When substitutional H on the P site (HP) in cubic BP (charge -1, 1 unpaired electron, H relaxed off the site) is calculated with HSE06 hybrid DFT (remark: from a small supercell, whose images affect the defect strongly), the hydrogen–boron separation for the 4th closest B in the combined coordination environment of H and its unrelaxed site is 2.55 angstrom, the H–B stretching force constant for the 4th nearest B among the neighbors of H and of its initial site is 0.8 eV/Å², the interatomic distance from H to each of its 2nd to 3rd nearest P among the neighbours of H and of its original site is 2.57 angstrom and the H–P bond-stretching force constant k (2nd–3rd closest P among the neighbours of H and of its original site) is 1.1 eV/Å².